Computed values

According to DFT-PBEsol, ZnGa₂SiN₄ [No. 121] (on the lattice of ZnGa2GeN4) has a calculated smallest direct gap of 2.198 eV.
According to DFT (LDA), Fe8Co2GaSn [I4/mmm] (remark: doubtful: it includes the strain energy of another functional's geometry) has an energy of formation of 0.1 eV/atom.
According to rev-vdW-DF2, MgPt₂Co [No. 12] has a density of states within about 0.4 eV of the Fermi level of 0.958 states/eV per atom, a spin polarisation near the Fermi level of -55.12 % and a largest spin moment on one atom of 1.778 μB.
According to DFT-HSE06, CsPb2F5 [I4/mmm] (+1.6% uniaxial strain along [100], other dimensions held) has a calculated smallest direct gap of 4.824 eV.